Simulation summary

compound & case & functional & remark & standard free energy change ΔG° at 25 °C [kJ/mol] \\
\hline
the aqueous conversion of [Co(C6H6O7)(H2O)3]⁺ (octahedral, singlet, ligand bound by 1 alcohol OH and 2 carboxyl O, protonated at carboxyl O and coordinated alcohol O) to [Co(C6H6O7)(H2O)3]⁺ (octahedral, singlet, ligand bound by 1 alcohol O and 2 carboxyl O, protonated at carboxyl O ×2) & ligand, in any protonation state: citrate & ωB97M-V/SMD//B3LYP-D4 with no outer waters & not checked against measurements; a species may have a lower form & -4.8 \\
aqueous conversion of [Fe(C10H12N2O8)]²⁻ (distorted octahedral, quintet, ligand bound by 2 amine N and 4 carboxyl O) to [Fe(C10H12N2O8)(H2O)]²⁻ (octahedral, quintet, ligand bound by 2 amine N and 3 carboxyl O) & balanced by liquid water; ligand, in any protonation state: ethylenediaminetetraacetate & r2SCAN-D4/SMD//B3LYP-D4 with no outer waters & not checked against measurements & 18.4 \\
aqueous conversion of [WO2(C2H3O2)(OH)(H2O)2] (distorted octahedral, singlet, ligand bound by 1 carboxyl O) to [WO2(C2H3O2)(OH)(H2O)] (octahedral, singlet, ligand bound by 2 carboxyl O) & balanced by liquid water; ligand, in any protonation state: acetate & r2SCAN-D4/SMD//B3LYP-D4 with no outer waters & not checked against measurements & -0.7 \\
aqueous conversion of [Ag(C3H3O4)(H2O)2] (distorted T-shaped, singlet, ligand bound by 1 carboxyl O, protonated at carboxyl O) to [Ag(C3H3O4)(H2O)] (linear, singlet, ligand bound by 1 carboxyl O, protonated at carboxyl O) & balanced by liquid water; ligand, in any protonation state: malonate & r2SCAN-D4/SMD//B3LYP-D4 with no outer waters & not checked against measurements & -0.9 \\
aqueous conversion of [Ni(C3H4N2)2(OH)(H2O)3]⁺ (octahedral, triplet, ligand bound by 2 ring N, protonated at ring N ×2) to [Ni(C3H3N2)(C3H4N2)(H2O)4]⁺ (octahedral, triplet, ligand bound by 2 ring N, protonated at ring N) & balanced by liquid water; ligand, in any protonation state: imidazole & ωB97M-V/SMD//B3LYP-D4 with 12 explicit outer waters and a learned potential's vibrations & not checked against measurements; unsure by about 10 kJ/mol & 16.0 \\
aqueous conversion of [Bi(C2H4NO2)2(H2O)4]⁺ (square antiprismatic, singlet, ligand bound by 2 amine N and 2 carboxyl O) to [Bi(C2H4NO2)(C2H5NO2)(OH)(H2O)4]⁺ (dodecahedral, singlet, ligand bound by 1 amine N and 2 carboxyl O, protonated at amine N) & balanced by liquid water; ligand, in any protonation state: glycinate & ωB97M-V/SMD//B3LYP-D4 with 12 explicit outer waters and a learned potential's vibrations & not checked against measurements; unsure by about 10 kJ/mol & 32.0 \\
aqueous conversion of [Ni(CH2N5)2(OH)(H2O)3]⁻ (octahedral, triplet, ligand bound by 2 ring N) to [Ni(CH2N5)2(OH)(H2O)2]⁻ (square pyramidal, triplet, ligand bound by 2 ring N) & balanced by liquid water; ligand, in any protonation state: 5-aminotetrazolate & LC-ωPBE-D3(BJ)/SMD//B3LYP-D4 with no outer waters & not checked against measurements; a species may have a lower form & -5.4 \\
aqueous conversion of [WO(C7H4O3)(OH)2(H2O)] (distorted octahedral, singlet, ligand bound by 1 carboxyl O and 1 phenolic O) to [WO2(C7H5O3)(OH)] (square pyramidal, singlet, ligand bound by 1 carboxyl O and 1 phenolic O, protonated at carboxyl O) & balanced by liquid water; ligand, in any protonation state: salicylate & ωB97M-V/SMD//B3LYP-D4 with no outer waters & not checked against measurements & 7.4 \\
the aqueous conversion of [In(C2H3O2)3(H2O)3] (octahedral, singlet, ligand bound by 3 carboxyl O) to [In(C2H3O2)3(H2O)] (capped trigonal prismatic, singlet, ligand bound by 6 carboxyl O) & balanced by liquid water; ligand, in any protonation state: acetate & PBE0-D3(BJ)/SMD//B3LYP-D4 with no outer waters & not checked against measurements & -2.1 \\
aqueous conversion of [TeO(C2HO4)2(OH)3]⁻ (octahedral, singlet, ligand bound by 2 carboxyl O, protonated at carboxyl O ×2) to [TeO(C2O4)2(OH)]⁻ (octahedral, singlet, ligand bound by 4 carboxyl O) & balanced by liquid water; ligand, in any protonation state: oxalate & ωB97M-V/SMD//B3LYP-D4 with 12 explicit outer waters and a learned potential's vibrations & not checked against measurements; unsure by about 10 kJ/mol & 7.0 \\
aqueous conversion of [CeBr(H2O)8]³⁺ (tricapped trigonal prismatic, singlet) to [CeBr(H2O)7]³⁺ (square antiprismatic, singlet) & liquid water as the balancing species & ωB97M-V/SMD//B3LYP-D4 with 12 explicit outer waters and a learned potential's vibrations & not checked against measurements; unsure by about 10 kJ/mol & 4.0 \\
the aqueous conversion of [Zr(C6H4NO2)(OH)3(H2O)] (distorted octahedral, singlet, ligand bound by 1 carboxyl O and 1 ring N) to [Zr(C6H4NO2)(OH)3(H2O)2] (octahedral, singlet, ligand bound by 1 carboxyl O) & balanced by liquid water; ligand, in any protonation state: picolinate & ωB97M-V/SMD//B3LYP-D4 with no outer waters & not checked against measurements & 31.0 \\